Calculated properties

Compound & Symmetry & Case & Method & Remark & Result \\
\hline
zircon-type hafnium(IV) silicate & - & Mn-for-Hf substitution, charge +2, spin 5/2, about Cs symmetry, nucleus: Hf with 8 O at 2.07 to 2.34 Å, 3.37 Å from the atom with the most spin & r2SCAN on HSE06 geometries & hardly checked against measurements for such a metal; the isotropic part lacks core polarization & isotropic hyperfine coupling constant of ¹⁷⁷Hf 1.93 MHz; ¹⁷⁷Hf dipolar HFC A$_{dip}$ (A∥ = A$_{iso}$ + 2A_dip) 0.22 MHz \\
YAG (yttrium aluminium garnet) & - & Sc-for-Y substitution & HSE & - & nearest-neighbour Sc–O distance, charge state +2 2.17 Å; Sc displacement from the ideal lattice site, charge state +2 0.28 Å; nearest-neighbour Sc–O distance, charge state -1 2.30 Å; Sc displacement from the ideal lattice site, charge state -1 0.01 Å \\
rhodium monosilicide & #62 & Ag diffusion via vacancies, Si sublattice, paired with V_Si, lattice parameters b < a < c, rich limits at the elemental references or the onset of spontaneous vacancy formation, other compounds not considered & RPBE on r2SCAN geometries & the same calculation in r2SCAN missed its lab check; diffusion in real samples may be far faster & diffusion activation energy at the equilibrium vacancy concentration under Rh-rich conditions 1.58 eV; diffusion activation energy at the equilibrium vacancy concentration under Si-rich conditions 3.16 eV \\
monoclinic hafnium(IV) oxide & #14 & defect pair of a Sn-for-Hf substitution and a Ta-for-Hf substitution, total magnetic moment 0 μB for q = -1 and 1 μB for q = -2, metastable configuration at q = -1 & HISS & such barriers missed their lab check, and real ones can be far lower & electron capture barrier E$_{b}$ (classical, CCD, initial charge state q = -1) 0.01 eV; Marcus barrier height for electron trapping at the defect with charge -1 0.01 eV \\
uncharged aqueous species [Te(HO$_{2}$)$_{2}$(OH)$_{2}$(H$_{2}$O)] & - & distorted square pyramidal, singlet, ligand bound by 2 O, protonated at O ×2; ligand, in any protonation state: peroxide & B3LYP-D4/C-PCM with no outer waters & - & maximum harmonic vibrational wavenumber 3836 cm⁻¹ \\
amorphous indium-zinc oxide (5:1 In:Zn) & - & In atom (neighbours O at 2.13, 2.20, 2.23, 2.23, 2.28 and 2.39 Å; nearest metal Zn at 2.87 Å; 2.4 Å from the defect) at an O vacancy (charge +2; the missing O was bonded to 4 In; nearest metals In at 1.8 Å, In at 2.4 Å, In at 2.9 Å, In at 3.0 Å and Zn at 3.2 Å) & HSE06 ΔSCF on r2SCAN geometries & not checked against measurements; a learned potential made the glass; without the cell's charged background, about 0.2 eV higher per unit of positive charge & In 3d core-level binding energy shift relative to the In average in the defect-free film 0.25 eV \\
ruthenium monoaluminide & #221 & chromium impurity atoms dissolved, rich limits from the elemental reference phases or the onset of spontaneous vacancy formation, neglecting secondary compound phases & optB86b-vdW on r2SCAN geometries & the same calculation in r2SCAN missed its lab check; this route is in doubt & Q (V_Ru mechanism, equilibrium, Ru-rich, from the most stable site) 4.89 eV; activation energy for Al-vacancy-mediated diffusion at equilibrium under Ru-rich conditions, referenced to the most stable site 5.80 eV; activation energy for Ru-vacancy-mediated diffusion at equilibrium under Al-rich conditions, referenced to the most stable site 2.53 eV; Q (V_Al mechanism, equilibrium, Al-rich, from the most stable site) 8.47 eV \\
amorphous In-Ga-Zn-O (In:Ga:Zn = 2:3:1) & - & O atom (bonded to 1 In and 2 Ga; 2.16 Å from the defect) at interstitial H (charge -1; as a hydroxyl; nearest metals Ga at 2.6 Å, Ga at 2.6 Å, Ga at 2.8 Å, Ga at 3.4 Å and Zn at 3.4 Å) & LAK on r2SCAN geometries & such values missed their lab check; a learned potential made the glass; it may ionize in a larger cell; metals trap two of the electrons, and in HSE06 such forms are almost never as stable as charge +1 & ¹⁷O QCC (C_Q) 3.57 MHz \\
trimolybdenum silicide & #223 & Pt diffusion via vacancies, on the Mo sublattice, in a pair with one Mo vacancy & r²SCAN & - & Bader charge on Pt at the saddle point -1.21 e; m_Pt at the TS 0 μ_B; V$_{rel}$ (saddle point) -1.5 Å3; closest Pt-Si contact in the saddle-point configuration 2.46 Å; closest Pt-Mo contact in the saddle-point configuration 2.60 Å \\
Ta$_{4}$N$_{3}$ & #139 & Nb-for-Ta substitution, B1-derived structure with ordered vacancies, energetically preferred inequivalent site & PBEsol on r2SCAN geometries & not checked against measurements & solution energy of Nb relative to bulk Nb and bulk Ta -0.21 eV \\
zincblende Al$_{0.75}$Sc$_{0.25}$N with 4.17% of the cations replaced by Ca and 4.17% of the anions by O & - & fully relaxed, single Al$_{34}$Sc$_{12}$Ca$_{2}$N$_{46}$O$_{2}$ SQS & HSE06 on r2SCAN+rVV10 geometries & not checked against measurements & ΔE$_{v}$ relative to wurtzite (anion alignment) -0.10 eV; conduction band minimum relative to that of the wurtzite phase, anion-aligned -0.83 eV \\
nickel monosilicide & #62 & C-N pair (both atoms off-center substitutionals on Ni sites), MnP type structure, 96-site supercell, 3.17 Å apart, on lattice sites 3.34 Å apart, sharing 1 host neighbour, C beside 4 Si and 1 Ni, N beside 3 Si and 1 Ni & r²SCAN & not checked against measurements; may include binding to the vacancies beside the guests; the interaction reaches far, so further shells and periodic images may matter & binding energy (positive for attraction) -0.176 eV \\
a single Pt adatom at an A step (with a square microfacet) of Rh(111) & - & - & transition-state theory on PBEsol & the same calculation in r2SCAN+rVV10 missed its lab check on barriers & per-path rate constant for adatom hopping on the terrace at 25 °C 1.1e+09 s⁻¹; per-path rate constant for adatom hopping on the terrace at 100 °C 4.7e+09 s⁻¹; per-path rate constant for adatom hopping on the terrace at 250 °C 2.4e+10 s⁻¹; per-path rate constant for adatom hopping on the terrace at 400 °C 6.1e+10 s⁻¹ \\
amorphous In-Ga-Zn-O (In:Ga:Zn = 1:4:1) & - & O atom (bonded to 1 In, 1 Ga and 1 Zn; 3.42 Å from the defect) at an O vacancy (charge +2; the missing O was bonded to 1 In and 2 Ga; nearest metals Ga at 2.1 Å, In at 2.1 Å, Ga at 2.6 Å, Ga at 3.0 Å and In at 3.5 Å) & LAK on r2SCAN geometries & such values missed their lab check; a learned potential made the glass & ¹⁷O QCC (C_Q) 4.29 MHz \\
H/Si$_{0.5}$Ge$_{0.5}$(100)-(2×1) with two H per dimer, one on each atom & - & C atom (in CH3; bonded to 3 H, and to Si of the surface) of reacted ZnMe2 (split into CH3Zn (on Ge) and CH3 (on Si)), surface coverage 0.82 nm⁻² & r2SCAN ΔSCF on r2SCAN+rVV10 geometries & its lab check passed, but had no case like this; one random arrangement of the alloy; other products may be lower & C 1s BE (vs. E$_{vac}$ of the adsorbate-free surface, one-point calibration to experiment) 288.97 eV \\
Th diffusion along the coincidence interface of Ir(111) with Al-terminated α-Al2O3(0001) & - & matched at 3:1 surface cells, rotated by 30°, Al2O3 strained by -1.1% and -1.1% & GGA-PBEsol & the same calculation in r2SCAN missed its lab check; an idealized interface; the cell's two interfaces act on each other across the thin layer & segregation energy from the Ir lattice interior, most stable bulk site as reference (negative = stable segregation) -2.98 eV \\
amorphous indium-gallium oxide (1:1 In:Ga) & - & O atom (neighbours Ga at 1.92 Å (which has 5 O), Ga at 2.05 Å (4 O), In at 2.19 Å (6 O), In at 2.21 Å (4 O); 2.43 Å from the defect) at an O vacancy holding one H (charge +1; as H on metal; the missing O was bonded to 1 In and 2 Ga; nearest metals Ga at 1.6 Å, In at 2.1 Å, Ga at 2.1 Å, In at 3.5 Å and Ga at 3.7 Å) & LAK on r2SCAN geometries & such values missed their lab check; a learned potential made the glass & ¹⁷O QCC (C_Q) 1.07 MHz; electric field gradient asymmetry parameter 0.40 \\
amorphous Ga-Zn oxide (Ga:Zn = 1:5) & - & Zn atom (bonded to 4 O; to 5 O without the defect; 3.11 Å from the defect) at interstitial H (charge +1; as a hydroxyl; nearest metals Zn at 2.3 Å, Zn at 2.3 Å, Zn at 2.4 Å, Zn at 2.6 Å and Zn at 2.9 Å) & HSE06 on r2SCAN geometries & such values missed their lab check; a learned potential made the glass; the sign means little, as η is near 1 & ⁶⁷Zn NMR quadrupolar coupling parameter C_Q 9.4 MHz \\
F-covered AlN(0001) (3 F per 4 topmost Al) & - & Si atom (bonded to 2 H and 2 Cl) of intact adsorbed SiH2Cl2, surface coverage 1.00 nm⁻² & HSE06 ΔSCF on r2SCAN+rVV10 geometries & its lab check passed, but had no case like this; the slab has an unscreened polarization field; the slab's own field lowers the top's lines by roughly 0.55 eV against the substrate's; at best metastable, as a reacted form is lower; a bond of the surface opens & Si 2p3/2 BE (vs. E$_{vac}$ of the adsorbate-free surface, one-point calibration to experiment) 109.02 eV \\
ordered AlSb$_{0.125}$As$_{0.875}$ & #216 & Pd interstitial defect, ordered alloy & r²SCAN & the spin is unsure; a lower state may be missing & no. of unpaired electrons for defect charge +1 1; no. of unpaired electrons for defect charge 0 0.0; m$_{loc}$(Pd), q = +1, PAW-sphere projection 0.14 μ_B \\
amorphous indium-zinc oxide (2:1 In:Zn) & - & O atom (neighbours Zn at 2.18 Å (which has 4 O), In at 2.21 Å (6 O), In at 2.23 Å (5 O), In at 2.28 Å (6 O)), quenched sample no. 5, free of defects, convolved with a 1 eV broadening function, energies calibrated on the observed peak of ZnO & LAK with a full core hole on r2SCAN geometries & such values missed their lab check; a learned potential made the glass & O K-edge absorption onset at a cross section of 0.25 Mb 531.12 eV; O K-edge XAS intensity-weighted average energy (IWAE, 528–548 eV) 538.19 eV; 1st peak energy in O K-XANES (of 3 peaks) 532.9 eV; energy of the 2nd of 3 peaks in the O K-edge XANES 538.2 eV; energy of the 3rd of 3 peaks in the O K-edge XAS spectrum 543.6 eV \\
niobium disilicide & #180 & Hf-for-Nb substitution & PBEsol on r2SCAN geometries & not checked against measurements & solution energy of Hf relative to bulk Hf and bulk Nb 0.17 eV \\
oxygen interstitial (O_i) in the vicinity of the monolayer MoS$_{2}$/a-Al$_{2}$O$_{3}$ interface & - & distance to interface 1 = 5.5 Å, in a-Al$_{2}$O$_{3}$, local coordination 2 Al + 1 O at q = +1, 3 Al at q = -2 & HSE06+D3(BJ) & one site in one model; its depth differs with its charge; this method missed its lab check & isotropic HFCC (17O) of the atom with the largest spin population, charge state -1 -44.6 MHz \\
HfO$_{2}$ (polar orthorhombic, Pca2_1) co-doped with Y on 12.5% and Ge on 6.25% of cation sites, with charge-compensating vacancies on 3.12% of the O sublattice & - & zero stress, single Hf$_{26}$Y$_{4}$Ge$_{2}$O$_{62}$ SQS, single domain, axis 1 ∥ long axis, axis 3 ∥ P (fluorite reference) & GGA-PBEsol & not checked against measurements & d31 -1.3 pm/V; d32 -1.3 pm/V; d15 1.9 pm/V; d24 13.0 pm/V \\
monoclinic ZrO2 & P21/c & Mn on Zr's site, charge 0, spin 3/2, about C1 symmetry, nucleus: Mn with 6 O at 1.84 to 2.16 Å, part of the defect and with the most spin & PBEsol on HSE06 geometries & not checked against measurements & manganese-55 quadrupolar coupling constant -15.7 MHz \\
short-circuited Mo(110)/Pca2_1-Hf$_{0.5}$Zr$_{0.5}$O$_{2}$(001)/Mo(110) heterostructure & - & 8 cation planes thick, ordered alloy, bcc Mo strained to fit the film, abrupt single-domain model, polarization counted from cubic fluorite, with Hf in place of all the outermost cations at its top interface, polarized away from the top interface & r2SCAN+rVV10 & not checked against measurements & out-of-plane electric field in the film (negative when opposite to the polarization) 0.4 MV/cm \\
adsorbate-free Co(0001) & - & surface Co atom (bonded to 9 Co, and to Cl and Al of the adsorbate; level with the adsorbate-free surface's top heavy atom) beside intact adsorbed AlMe2Cl, surface coverage 1.19 nm⁻² & PBEsol ΔSCF on r2SCAN+rVV10 geometries & its lab check passed, but had no case like this; partly dissociated, with a bond stretched by over 18%; its calibration, in a metal, may not carry over; at best metastable, as a reacted form is lower; about the mean of a spin-split line & E$_{B}$(Co 2p3/2) (E$_{F}$ = 0, calibrated to one experimental line) 778.18 eV \\
gaseous NH2Cl & - & name: chloroamine & binary-encounter-Bethe (BEB) theory on G0W0 levels//ωB97X-D3(BJ) & not checked against measurements & σ$_{ion}$ (total, electron impact, 100 eV) 6.02 Å²; σ$_{ion}$ (total, electron impact, 200 eV) 4.76 Å²; σ$_{ion}$ (total, electron impact, 500 eV) 2.78 Å²; σ$_{ion}$ (total, electron impact, 1000 eV) 1.68 Å² \\
O_i in amorphous InGaZnO$_{4}$ generated with a cooling rate of 270 K/ps & - & at a site where it rests at charge 0 as a peroxide ion, with O bonded to Zn at 2.00 Å, In at 2.07 Å, Ga at 2.30 Å, and O bonded to Ga at 1.95 Å, In at 2.31 Å, In at 2.56 Å & HISS & a learned potential made the glass; not checked against measurements, and a related check on crystals missed; a single hole may be bound too weakly; one site in one model; includes a lasting rearrangement of the glass & effective U parameter (correlation energy) -0.42 eV \\
H in place of one Sc atom 4.8 Å below the Sc-terminated ScSi(010) surface & - & axes c < a < b, H sits at the side of the vacancy, whose formation is included & r2SCAN+rVV10 on rescaled rev-vdW-DF2 geometries & the same calculation in rev-vdW-DF2 missed its lab check on pure metals & E$_{f}$(H_Sc) with μ_H = ½ E(H$_{2}$, g) and μ_Sc from bulk Sc 3.21 eV \\
H interstitial near the interface between HfO$_{2}$ and In-terminated InAs(001) & - & 6.2 Å into the InAs from interface 1, the upper cation-terminated (001) face of InAs against HfO2, bonded to 1 As at charge +1, bonded to 1 In at charge -1, Fermi level at the VBM of InAs, against H2 molecules & HISS & one site in one model; not checked against measurements & formation energy (q = +1) 0.32 eV; formation energy (q = 0) 1.73 eV \\
dititanium nitride & #136 & vanadium impurity atoms dissolved, rich limits from the elemental reference phases or the onset of spontaneous vacancy formation, neglecting secondary compound phases & optB86b-vdW on r2SCAN geometries & not checked against measurements & equilibrium interstitial diffusion activation energy Q in the Ti-rich limit, measured from its lowest-energy site 4.03 eV; equilibrium interstitial diffusion activation energy Q in the N-rich limit, measured from its lowest-energy site 6.21 eV \\